{"formula": "zircon-type ScAsO4", "sg": "I41/amd", "case": "(100) surface", "xc": "r2SCAN meta-GGA", "valence band maximum below the vacuum level [eV]": 8.03}
{"formula": "K2CuTiO4", "sg": "P-4n2", "case": "(112) surface", "xc": "r2SCAN+rVV10", "valence band maximum below the vacuum level [eV]": 4.46}
{"formula": "ZnGa2S4 (111)", "sg": "Fd-3m", "xc": "r2SCAN meta-GGA", "valence band maximum below the vacuum level [eV]": 5.98}
{"formula": "Ca2ReO4 (001)", "sg": "Pbca", "xc": "r2SCAN meta-GGA", "valence band maximum below the vacuum level [eV]": 2.48}
{"formula": "Cd3InCr8AsSe3S12 (010)", "sg": "Pm", "xc": "r2SCAN meta-GGA", "valence band maximum below the vacuum level [eV]": 5.31}
{"formula": "α-PbO2-type GeO2 (021)", "sg": "Pbcn", "xc": "r2SCAN meta-GGA", "valence band maximum below the vacuum level [eV]": 8.43}
{"formula": "CsK2As (111)", "sg": "Fm-3m", "xc": "r2SCAN+rVV10", "valence band maximum below the vacuum level [eV]": 1.82}
{"formula": "Li2Be4SiP2 (001)", "sg": "I4/mmm", "xc": "r2SCAN meta-GGA", "valence band maximum below the vacuum level [eV]": 2.64}
{"formula": "MgAl2O4 (010)", "sg": "Cmmm", "xc": "r2SCAN meta-GGA", "valence band maximum below the vacuum level [eV]": 8.59}
{"formula": "FeSe (001)", "sg": "P4/nmm", "xc": "r2SCAN meta-GGA", "valence band maximum below the vacuum level [eV]": 4.96}
{"formula": "bunsenite (NiO)", "case": "(100)-oriented surface", "xc": "r2SCAN+U", "valence band maximum below the vacuum level [eV]": 5.23, "experiment": "NiO (Fm-3m): ionisation energy 5.4 eV"}
{"formula": "Be3P2 (111)", "sg": "Ia-3", "xc": "r2SCAN meta-GGA", "valence band maximum below the vacuum level [eV]": 4.88}
{"formula": "K2SrTc2O5F2 (001)", "sg": "I4/mmm", "xc": "r2SCAN meta-GGA", "valence band maximum below the vacuum level [eV]": 2.03}
{"formula": "CaCO3 (001)", "sg": "P-1", "xc": "r2SCAN meta-GGA", "valence band maximum below the vacuum level [eV]": 6.28}
{"formula": "NaAlTe2 (110)", "sg": "I222", "xc": "r2SCAN meta-GGA", "valence band maximum below the vacuum level [eV]": 4.69}
{"formula": "dry ice (CO2)", "case": "(111)-oriented surface", "xc": "r2SCAN meta-GGA", "valence band maximum below the vacuum level [eV]": 9.27}